Simulation summary

Within r2SCAN, orthorhombic V6GaSn [Amm2, no. 38] is found to have a magnetic moment of 0.00 μB/atom. Within r2SCAN, tetragonal Hf4Fe5Al [P4/mmm, no. 123] is found to have a n(Hf 5d) per atom summed over filled states of 3.1, a band center ε_5d − E_F of occupied Hf states of -2.35 eV, a n(Fe 3d) per atom summed over filled states of 6.9, a band center ε_3d − E_F of occupied Fe states of -1.85 eV, a n(Al 3p) per atom summed over filled states of 2.4 and a band center ε_3p − E_F of occupied Al states of -3.75 eV. Within r2SCAN, monoclinic Zr4ZnIn [C2/m, no. 12] is found to have a CIELAB lightness L* of 76, an a* of 3, a colour coordinate b* of -4 and a CIELAB chroma C* of 5. monoclinic BaBiMgF7 [P2_1/c, no. 14] was studied in r2SCAN, where its distance to the convex hull equals 43 meV atom⁻¹, its cohesive energy equals 4.65 eV/atom, its crystal density equals 5.71 g cm⁻³ and its formation enthalpy with spin-orbit coupling equals -3.376 eV/atom. orthorhombic Na2SeO4 [Fddd, no. 70] was studied in r2SCAN, where its Pugh's ductility index (B/G) equals 1.91, its longitudinal acoustic velocity equals 4.76 km/s, its shear-wave speed c_s equals 2.64 km/s, its average elastic wave velocity v_m equals 2.94 km/s, its Debye temperature θ_D equals 366 K and its amorphous limit of the lattice thermal conductivity equals 0.97 W/(m·K). monoclinic TlRu2O8 [C2/m, no. 12] was studied in r2SCAN, where its ⟨q_Bader⟩(Tl) equals 0.96 e, its ⟨q_Bader⟩(Ru) equals 2.33 e and its ⟨q_Bader⟩(O) equals -0.70 e. Within r2SCAN, Y2Pt2BiSb [Pm] is found to have a ⟨q_Bader⟩(Y) of 1.76 e, a ⟨q_Bader⟩(Pt) of -1.52 e, a ⟨q_Bader⟩(Bi) of -0.25 e and a ⟨q_Bader⟩(Sb) of -0.23 e. Ba5Ta2O9Cl2 [P63/mmc] was studied in r2SCAN, where its stiffness matrix element C11 equals 104 GPa, its stiffness matrix element C12 equals 38.2 GPa, its stiffness matrix element C13 equals 28.8 GPa, its stiffness matrix element C33 equals 99.8 GPa and its stiffness matrix element C44 equals 10.6 GPa.